Computed values

Compound; Space group; System; Theory; Remark; Result
monoclinic BeCd3Te3S; Cm; -; MS1; doubtful: it includes the strain energy of another functional's geometry; energy of formation -0.50 eV/atom
FeCo2AlC; P4/mmm; -1% biaxial strain in the (100) plane; revTPSS; -; "density of states within about 0.2 eV of the Fermi level 0.503 states/eV per atom; spin polarisation near the Fermi level -4.18 %; largest spin moment on one atom 0.554 μB"
trigonal TiMo3C2N2; P-3m1; -; PBEsol; -; bulk modulus 343 GPa
orthorhombic Ta2NbCN2; Imm2; -; HSE06; -; computed band gap 0.00 eV
orthorhombic TlIn4I5; Immm; -; DD-r2SCANH; -; computed band gap 1.72 eV
tetragonal Sr2Co2OSe2F2; I4/mmm; at 12 GPa; PET-OMat-S (machine-learned potential); without LO-TO splitting; top optical phonon 494 cm-1
cubic LiTiRhPb; F-43m; +1% axial strain in the [001] direction; PBEsol; -; "energy relative to the unstrained cell 0.407 meV/atom; uniaxial stress, positive in tension 0.822 GPa"
cubic TiOsTe; F-43m; -; DD-r2SCANH; -; computed smallest direct gap 1.089 eV